DFT results

## dissociation of adsorbed SiClN(CH₃)₂ into SiN(CH₃)₂* and Cl* on Si-terminated t-WSi₂(112) (tetragonal)
RPBE//rev-vdW-DF2 results
remark: not checked against measurements
ΔE_rxn (species adsorbed separately): -0.26 eV

## cleavage of hydrogen from surface-bound CHCC, with CCC and H both staying adsorbed, on θ-CuAl₂(001) terminated by aluminum
rev-vdW-DF2 results
remark: not checked against measurements; the surface itself rearranges
ΔE_rxn (species adsorbed separately): 0.94 eV

## the reaction Ru(EtCp)(dmpd)* + O* → Ru(CH3C(CH)CHC(CH2)CH3)(EtCp)* + OH* on Ru(10-15), dmpd: 2,4-dimethylpentadienyl
RPBE//rev-vdW-DF2 results
remark: this method puts whole depositions too far uphill
ΔE_rxn (species adsorbed separately): -0.71 eV

## surface reaction CH₃O_ads → CH₃_ads + O_ads on single-crystal Ir(111)
r2SCAN+rVV10//rev-vdW-DF2 results
remark: not checked against measurements
ΔE_rxn (species adsorbed separately): -0.48 eV

## Mo(110) (clean surface), reaction GaMe3 → GaMe2* + Me* (GaMe3 = trimethylgallium) at a full inhibitor layer of (dimethylamino)trimethylsilane (bound by SiMe3(NMe2) → SiC5H14N* + ½ H2; 2.0 per nm²), lateral cell area: 1.54 nm²
r2SCAN+rVV10 results
remark: not checked against measurements; the inhibitors move aside, over an unknown barrier
final-state energy with products adsorbed, relative to reactants at infinite separation: -1.90 eV

## non-crystalline HfSiO₄, reaction Hf-O + H2O → Hf-OH + H-O of one molecule with one Hf-O bond, at one typical 1.98 Å bond of the attacked HfO6 unit, leaving O attached to 1 Si and 1 Hf, its other bond at 134° to this one
PBE0-D3(BJ) on r2SCAN+rVV10 geometries results
remark: the same calculation in r2SCAN+rVV10 missed its lab check on reaction energies; a learned potential made the glass; other bonds change too; the search is unsure in glasses with a metal; the attacked bond doesn't fully break
energy of reaction from the separated gas molecule and glass, negative when energetically favored: 0.15 eV

## hydroxylated m-HfO₂(1̄11) with 2.3 terminal and 2.3 bridging OH groups per nm², reaction O-H* + HfBr4 → O-HfBr3* + HBr (first ligand exchange), 1.31 nm² slab cell
r2SCAN+rVV10 results
remark: not checked against measurements; other bonds change too
ΔE_rxn from the separated reactants to the separated products: -1.89 eV
ΔE_rxn from the separated reactants to the adsorbed products, prior to desorption: -2.58 eV
desorption energy of the gaseous product: 0.69 eV

## amorphous SiO2 with 4.1 OH per nm², reaction O-H* + Si2Cl6 → O-SiCl3* + SiHCl3, 1.45 nm² cell
rev-vdW-DF2//r2SCAN+rVV10 results
remark: not checked against measurements; one patch of a glass that a learned potential made; the slab has a lower form
final-state energy with products adsorbed, relative to reactants at infinite separation: -1.81 eV
ΔE_rxn (separated reactants → separated products): -1.25 eV
overall energy change from isolated reactants to isolated products (with annealing of the surface): -1.37 eV
desorption energy of the gaseous by-product: 0.57 eV

## clean rhodium (111) surface, reaction SiH4 → SiH3* + H* (dissociative adsorption), 0.99 nm² slab cell
RPBE//r2SCAN+rVV10 results
remark: not checked against measurements; its electronic state is in doubt; other bonds change too; r2SCAN+rVV10's magnetism here may be an artefact
energy of reaction, from isolated reactants to product: -2.47 eV

## Cl-elimination step cyclo[C(CH₂CH₃)(SiCl₂)CHCHCHCH]* → cyclo[C(CH₂CH₃)(SiCl)CHCHCHCH]* + Cl* on a NiSi(111) slab with Ni/Si termination
r2SCAN+rVV10//rev-vdW-DF2 results
remark: not checked against measurements; the surface itself rearranges
ΔE_rxn (species adsorbed separately): -0.68 eV

## CHCCHCHC* → CCHCHC* + CH* on TiSi₂(021) (C49, Si-term., a < c < b)
RPBE//rev-vdW-DF2 results
remark: not checked against measurements
ΔE_rxn (species adsorbed separately): -0.13 eV

## loss of one H atom from adsorbed SiHBr₂ to the surface, forming SiBr₂* and H*, on Si-terminated TaSi₂(101̄2)
r2SCAN+rVV10//rev-vdW-DF2 results
remark: not checked against measurements
ΔE_rxn (species adsorbed separately): -0.10 eV

## amorphous Ta2O5 with 4.7 OH per nm², reaction [C6H5N]H* + Ru(EtCp)2 → [C6H5N]Ru(EtCp)* + EtCpH (Ru(EtCp)2 = bis(ethylcyclopentadienyl)ruthenium) at a full inhibitor layer of aniline (bound by aniline + OH* → C6H6N* + H2O; 3.9 per nm²), 1.27 nm² cell
optB88-vdW//r2SCAN+rVV10 results
remark: not checked against measurements; one patch of a glass that a learned potential made; the separated products may be too high; the slab has a lower form
ΔE_rxn (separated reactants → separated products): 1.97 eV

## SiH₃Cl* dissociation to SiH₃* + Cl* over Si-terminated TiSi(210) (lattice constants b < c < a)
RPBE//rev-vdW-DF2 results
remark: not checked against measurements
ΔE_rxn (species adsorbed separately): -0.29 eV

## reaction chain-C6* → CCCCC* + C* on Si-terminated PtSi(011) (axes b < a < c), chain-C6: a chain of bare carbon atoms
rev-vdW-DF2 results
remark: not checked against measurements
ΔE_rxn (species adsorbed separately): 1.66 eV

## W(110) with 3.5 Br per nm² on its terrace, etch step *WBr2 + *Br → WBr3(g) (the W is an adatom, and takes Br from the terrace), 1.13 nm² cell
RPBE//r2SCAN+rVV10 results
remark: not checked against measurements; the open-shell product is less sure
energy change of reaction through to fully separated products: 4.76 eV
product desorption energy: 4.19 eV